Computed values

the transition state for diffusion of O into the Mo/Si-terminated tetragonal MoSi2(110) surface (weakest-bound atom of a 9.3 atoms/nm² O adlayer (5 per supercell), between its preferred adsorption site and its preferred subsurface site in the top 2.15 Å, others still adsorbed) was studied in rev-vdW-DF2 (remark: a whole plane shifted sideways, so it may depend on the slab's size; the highest saddle may be that of a move along the surface; the saddle leads to a state with a displaced host atom; the saddle leads to a state with another adatom moved), where its frequency ν of the softer of the two O vibrations perpendicular to the diffusion path, host held fixed equals 341 1/cm and its ν$_{⊥}$(O) (higher of two modes perpendicular to the path, fixed host) equals 661 1/cm.